Calculated properties

1. Al1 Sc1 (Pm-3m), unsupported nanowire of diameter 0.64 nm with its axis along [110], made, wire stoichiometry Al4Sc4, 8 atoms in the 1D unit cell: DFT-r2SCAN (remark: not checked against measurements; magnetic here, unlike the bulk, perhaps spuriously) excess energy over the bulk crystal (0 K) 1.211 eV/atom, excess energy per nominal surface area (0 K) 1.62 J/m²
2. Al3Ir (P63/mmc), free-standing 1.93 nm thick (0001) film, 15 atomic layers, both faces Al-terminated and cut 1.32 Å above the next Al/Ir layer: RPBE on rescaled r2SCAN geometries (remark: not checked against measurements) excess energy over the bulk crystal (0 K) 0.128 eV/atom, excess energy per nominal surface area (0 K) 1.27 J/m²
3. gold (Fm-3m), isolated 5 nm thick (111) slab, 21-atomic-layer-thick film: PBEsol on rescaled r2SCAN geometries (remark: not checked against measurements) excess energy over the bulk crystal (0 K) 0.042 eV/atom, excess energy per nominal surface area (0 K) 0.98 J/m²
4. rhenium (P63/mmc), unsupported nanowire of diameter 0.64 nm with its axis along [2-1-10], made, 6 atoms per unit cell: RPBE on rescaled r2SCAN geometries (remark: not checked against measurements) excess energy over the bulk crystal (0 K) 1.814 eV/atom, excess energy per nominal surface area (0 K) 3.10 J/m²